| compound | space group | method | result | experiment |
|---|---|---|---|---|
| BaCo2S3 | Cmcm | r²SCAN | calculated direct band gap 0.66 eV | - |
| SrGaNpO6 | P-31c | HSE06 | calculated direct band gap 2.97 eV; calculated electronic band gap E_g with SOC included 2.68 eV; calculated minimum direct band gap with spin-orbit coupling 2.68 eV | - |
| andalusite (Al2SiO5) | - | GW (G₀W₀@r²SCAN) | calculated direct band gap 8.40 eV; QP weight at the VBM 0.82; QP renormalization factor Z_CBM 0.88 | band gap = 9.2 eV (andalusite, 300 K, normal-incidence specular reflectance) |
| Zn3AsP | P21/m | HSE06 | calculated direct band gap 0.44 eV; calculated electronic band gap E_g with SOC included 0.38 eV; calculated minimum direct band gap with spin-orbit coupling 0.43 eV | - |